- C13H13Cl2CuN3OS (No. 2): r²SCAN+rVV10 Cu magnetic moment 0.62 μ_B, O magnetic moment 0.05 μ_B
- Sr2CoTiO6 (No. 123): r²SCAN+U Co magnetic moment 2.52 μ_B
- TiWCo4 (No. 216): r²SCAN W magnetic moment 0.47 μ_B, Co magnetic moment 1.64 μ_B
- MnNi3 (No. 12): r²SCAN Mn magnetic moment 3.56 μ_B; vs lab value: MnNi3 (Pm-3m): ordered moment = 3.15 μB (for Mn, atomically ordered alloy, approximate value)